| compound | symmetry | method | Ti-site bond length averaged over the 6 nearest neighbours [Å] |
|---|---|---|---|
| N2OTi2 | C2/m | HSE06 | 2.034 |
| Cu2Na2Te4Ti | C2/m | r2SCAN | 2.827 |
| GeO8Ti3 | P2/m | r2SCAN | 1.958 |
| S3SeTiZr | Cm | r2SCAN+D3(BJ) | 2.484 |
| HfTi3S3Se5 | Pm | r2SCAN+D3(BJ) | 2.516 |